{"formula": "Nd2AlNO3", "sg": "I4mm, tetragonal", "xc": "DFT-PBEsol", "net moment [μB/atom]": 0.86}
{"formula": "calcium bismuth titanium oxide CaBi2TiO6", "sg": "R3, rhombohedral", "case": "at 4 GPa", "xc": "DFT-PBEsol", "computed smallest direct gap [eV]": 2.918}
{"formula": "gallium vanadium oxide GaVO4", "sg": "P2/c, monoclinic", "xc": "DFT-PBEsol", "onset of strong absorption (10 per μm) [eV]": 2.121, "reflectance at 589 nm [%]": 33.85, "refractive index at 589 nm": 3.725, "extinction coefficient at 589 nm": 0.445, "refractive index at 193 nm": 2.181, "extinction coefficient at 193 nm": 1.472}
{"formula": "CH3SiNO", "sg": "Pnma", "case": "at 2 GPa", "xc": "r²SCAN+D4", "volume [Å³/atom]": 10.7}
{"formula": "MgPo", "sg": "F-43m, cubic", "xc": "SCAN+rVV10", "energy of formation [eV/atom]": -0.59}
{"formula": "Ag-In-Bi compound AgInBi", "sg": "R3m, rhombohedral", "xc": "DFT-PBEsol", "remark": "doubtful", "mean Fermi velocity [10⁵ m/s]": 9.905}
{"formula": "Pt-Co-Ga compound PtCo3Ga4", "sg": "R3, rhombohedral", "xc": "DFT-r2SCAN", "density [g/cm³]": 10.35, "mean distance to the nearest neighbour [Å]": 2.406, "lattice constant a [Å]": 6.660, "lattice constant c [Å]": 8.150, "mean distance from the Co site to its 13 nearest neighbours [Å]": 2.689}
{"formula": "strontium calcium bismuth selenide Sr2Ca2Bi2Se", "sg": "I4/mmm, tetragonal", "xc": "DFT-PBEsol", "lowest optical phonon at the zone centre (negative if imaginary) [cm⁻¹]": 29.06}
{"formula": "HfTiCSi", "sg": "Pm, monoclinic", "case": "+1% biaxial strain in the (100) plane", "xc": "DFT-PBEsol", "volume [Å³/atom]": 14.0}
{"formula": "Ag2CdSiSTe3", "sg": "Cm", "case": "Cm order with 50% unlike pairs", "xc": "DFT-PBEsol", "hole mass (harmonic mean over directions) [m_e]": 0.270, "energy relative to the Cm order with 67% unlike pairs [meV/atom]": 1.171}
{"formula": "Cd-Hf-Rh compound Cd3HfRh8", "sg": "P3m1, trigonal", "xc": "DFT-HSE06", "density of states within about 0.4 eV of the Fermi level [states/eV per atom]": 0.447}
{"formula": "CaSeO3", "sg": "P21/c, monoclinic", "xc": "DFT-PBEsol", "density [g/cm³]": 3.955, "mean distance to the nearest neighbour [Å]": 1.847, "lattice constant a [Å]": 6.365, "lattice constant b [Å]": 6.771, "lattice constant c [Å]": 8.093, "β of the conventional cell [°]": 126.5}